DFT results

## transition structure for formation of SiBrCl3 and BHBr2 via gas-phase ligand exchange of SiHCl3 with BBr3, singlet reaction channel
ωB97X-D3(BJ) results
distance between the B and H atoms of the bond being made: 1.28 Å
Mayer bond index for the forming B-H bond: 0.50